Task: estimate the r2SCAN+SOC result for a (11-20)-oriented surface of Ga2Pd2YBa (space group P-3m1) (6.8-Å-thick slab).
Answer: WF 3.2 eV

Task: estimate the r2SCAN meta-GGA result for CoAl4NiPt4 (space group Amm2).
Answer: magnetic moment 0.2 μB/atom

Task: estimate the PET-OMat-S (machine-learned potential) result for a neutral silver antisite on the zinc site (Ag(Zn)) (site 2 of 4) in Ga4Zn7Ag (space group P-3m1) (48-atom simulation cell, with respect to the elemental phases) (remark: doubtful: it relaxed to a cell whose proportions differ from the given one's by over 8%).
Answer: energy of formation -0.1 eV

Q: What does TM give for a neutral iron antisite on the rhodium site (Fe(Rh)) in AuRhFe2 (space group P4/mmm) (cell size N_atoms = 32)?
A: The electronic DOS in a window of about ±0.4 eV centered on the Fermi energy is 0.773 states/eV per atom, the spin polarization near the Fermi level is -42.85 %, the net spin magnetization integrated over the cell is 55.39 μ_B and the largest atomic spin magnetic moment is 2.936 μ_B.

Q: What does rVV10 give for a two-dimensional (2D) nanosheet of SnHf3S8 (space group P2/m) (2-layer slab)?
A: The theoretical electronic band gap is 0.8 eV.

Q: What does r2SCAN+SOC give for a neutral Pd vacancy in TlPdF3 (space group Pm-3m) (40-atom cell)?
A: The electronic DOS in a window of about ±0.4 eV centered on the Fermi energy is 0.220 states/eV per atom.

Task: estimate the MACE-MPA-0 (machine-learned potential) result for PdV8 (space group I4/mmm).
Answer: G_Hill 50.54 GPa, E_VRH 139.1 GPa, elastic tensor component C11 278.8 GPa, elastic tensor component C12 146.1 GPa, elastic tensor component C13 143.8 GPa and elastic tensor component C33 261.6 GPa

Q: What does r2SCAN meta-GGA give for PtHfCa4O8 (space group P2/m)?
A: The G_Hill is 69.96 GPa, the E_VRH is 179.2 GPa, the formation energy referenced to the Pbam phases of Ca2PtO4 and Ca2HfO4 is 0.823 meV atom⁻¹, the ν_VRH is 0.281, the longitudinal acoustic velocity (polycrystalline average) is 6.134 km/s and the isotropic aggregate VS is 3.387 km/s.

Task: estimate the HSE06 hybrid DFT result for neutral hydrogen in an interstitial position (H(i)) in TaTi2B6 (space group P-31m) (27-atom simulation cell, with respect to the elemental phases) (remark: doubtful: it includes the strain energy of another functional's geometry).
Answer: energy of formation 2.2 eV

Q: What does r2SCAN+SOC give for W substituting for Sc in YSc2InN (space group P2/m) (1 in 12)?
A: The electronic DOS in a window of about ±0.4 eV centered on the Fermi energy is 0.484 states/eV per atom.

Task: estimate the PBEsol+SOC result for AlFeMn (space group P4/nmm).
Answer: magnetic moment 0.6 μB/atom

Q: What does r2SCAN+rVV10 give for Pb3Mn4Sc4Si (space group I4mm)?
A: The magnetic moment is 1.3 μB/atom.

Q: What does HSEsol+SOC give for the (100) surface of Cs2GeF2Cl4 (space group I4/mmm) (14.0 Å film)?
A: The theoretical electronic band gap is 4.7 eV.

Task: estimate the optB86b-vdW result for a (1 1 0)-oriented surface of Al4NiIr2Ru (space group P4mm) (10.5-Å-thick slab) (remark: doubtful: it includes the strain energy of another functional's geometry).
Answer: surface energy 2.3 J m-2

Task: estimate the r2SCAN+SOC result for a neutral Sr vacancy in SrRh2Ga2 (space group I4/mmm) (25-atom cell).
Answer: electronic DOS in a window of about ±0.4 eV centered on the Fermi energy 0.272 states/eV per atom

Q: What does DFT (PBEsol) give for Ba3MnSb2O6 (space group P-3m1)?
A: The V/N is 17 Å3/atom.

Q: What does LAK give for a (0 1 0)-oriented surface of Pb3S2Te (space group C2/c) (6.5-Å-thick slab) (remark: doubtful: it includes the strain energy of another functional's geometry)?
A: The surface energy is 0.5 J m-2.

Task: estimate the r2SCAN meta-GGA result for carbon at the oxygen position (C(O)) (site 3 of 3) in V2CaO6 (space group C2/m) (on 1 of 18 sublattice sites).
Answer: lattice constant a 10.16 angstrom, b-axis length 3.636 angstrom, length of lattice vector c 7.171 angstrom, average distance from the dopant site to its nearest neighbor 1.876 angstrom and volumetric strain based on volume per atom 0.919 %

Task: estimate the r2SCAN+D3(BJ) result for a neutral Cl vacancy (1-fold site) in OsCl4 (space group Cmmm) (30-atom cell).
Answer: average outward movement of the atoms coordinating the defect site 0.237 angstrom and largest displacement of a host atom 0.237 angstrom

Task: estimate the DFT (PBEsol) result for AlIn3P4 (space group Cmce).
Answer: electronic DOS in a window of about ±0.4 eV centered on the Fermi energy 0.298 states/eV per atom

Q: What does r2SCAN meta-GGA give for a (10-10)-oriented surface of Sn2Ga3NiY3 (space group P-62m) (12.4-Å-thick slab)?
A: The surface energy is 0.8 J m-2.

Task: estimate the r2SCAN meta-GGA result for a (1 1 0)-oriented surface of VBaS3 (space group C2221) (11.4-Å-thick slab) (remark: doubtful: the result may have an error that comes from the set-up or the analysis).
Answer: valence band maximum below the vacuum level 3.9 eV

Task: estimate the MACE-MPA-0 (machine-learned potential) result for a neutral osmium vacancy defect (Vac(Os)) in OsScGe (space group P-62m) (27-atom simulation cell, with respect to the elemental phases).
Answer: energy of formation 0.9 eV

Task: estimate the HISS result for a (1 1 0)-oriented surface of CoRh4 (space group I4/m) (12.5-Å-thick slab).
Answer: electronic DOS in a window of about ±0.2 eV centered on the Fermi energy 0.370 states/eV per atom, spin polarization near the Fermi level -40.73 % and largest atomic spin magnetic moment 2.506 μ_B